Calculated properties

1. MgZnO<sub>2</sub> (space group P3m1, #156), P3m1 order with 50% unlike pairs: PBEsol energy relative to the P3m1 order with 33% unlike pairs -2.909 meV/atom